Simulation summary

According to r²SCAN+rVV10, perovskite-type BaTiO3 in which calcium replaces 2 of the barium atoms and hafnium replaces 2 of the titanium atoms in 8 formula units (one quasi-random cell, stress-free, space group Cm) (remark: not checked against measurements) has a normalised weight w_O at the valence band edge of 0.99, a relative contribution of Ti orbitals to the CB edge of 0.84, a relative contribution of Hf orbitals to the CB edge of 0.08 and a relative contribution of O orbitals to the CB edge of 0.05.
According to r²SCAN+rVV10, perovskite-phase SrHfO3 with 1 tungsten substituted for hafnium and 1 strontium vacancy for every 8 formula units (lowest arrangement found, stress-free, space group P1) (remark: not checked against measurements) has a normalised weight w_O at the valence band edge of 0.95, a relative contribution of W orbitals to the CB edge of 0.61, a relative contribution of O orbitals to the CB edge of 0.20 and a relative contribution of Hf orbitals to the CB edge of 0.17.
At the r²SCAN+rVV10 level, (Sc, Mo) co-doped rutile TiO2 with 2 Sc and 1 Mo on Ti sites in 16 formula units (lowest arrangement found, stress-free, space group Fmm2) (remark: not checked against measurements; the rutile cell can't hold a distortion that may lower it; functionals give different space groups) shows a normalised weight w_O at the valence band edge of 0.97, a relative contribution of Ti orbitals to the CB edge of 0.44, a relative contribution of Mo orbitals to the CB edge of 0.39 and a relative contribution of O orbitals to the CB edge of 0.16.
According to r²SCAN+rVV10, a (111) BaTiO3/BaZrO3 perovskite SL (2 and 2 cation planes in turn, stress-free, space group Cm) (remark: not checked against measurements) has a normalised weight w_O at the valence band edge of 0.99, a relative contribution of Ti orbitals to the CB edge of 0.80 and a relative contribution of Zr orbitals to the CB edge of 0.14.